{"compound": "CdZnSeS", "space_group": "Pmn21", "method": "the study of doping limits (r²SCAN, against HSE06's band edges)", "lowest Fermi level attainable by p-type doping, referenced to the VBM [eV]": -0.34, "EC − EF at the n-type doping limit [eV]": -0.47, "larger of the n-type and p-type doping limits [eV]": -0.34}